Simulation summary

In3Se4 (space group R-3m); r²SCAN; phonon-limited resistivity at 300 K 100.0 μΩ cm
CsGa7 (space group R-3m); r²SCAN; phonon-limited resistivity at 300 K 100.0 μΩ cm